{"compound": "HfO2:Sr with a 3-fold VO beside the dopant (Δμ(O) = −1 eV)", "method": "VASP (PBEsol, Makov-Payne)", "thermal ionization energy of the first trapped electron [eV]": 0.977, "E_opt of the first trapped electron [eV]": 1.95, "binding energy (BE) [eV]": 1.79}